{"compound": "monoclinic Cs2KInI4 (cesium potassium indium iodide)", "space_group": "P2/m, monoclinic", "method": "mBEEF", "calculated smallest direct gap [eV]": 3.604}
{"compound": "monoclinic CdHgZnSe3 (cadmium mercury zinc selenide)", "space_group": "Cm, monoclinic", "method": "PBEsol+D3(BJ)", "remark": "doubtful: the gap is so narrow that the bands may be crossed or inverted", "calculated smallest direct gap [eV]": 0.071}
{"compound": "hexagonal gallium(III) nitride", "system": "+2% equibiaxial strain in (10-10)", "method": "HSE06", "calculated smallest direct gap [eV]": 2.883, "energy relative to the unstrained cell [meV/atom]": 11.42, "mean in-plane stress, positive in tension [GPa]": 7.783, "lab value": "unstrained GaN (P63mc): band gap = 3.39 eV (300 K)"}
{"compound": "rhombohedral NaAg2InCl6 (sodium silver indium chloride)", "space_group": "R3, rhombohedral", "system": "ε_biax = -4.5% in the (0001) plane, all other strains zero", "method": "HSE06", "calculated smallest direct gap [eV]": 3.468}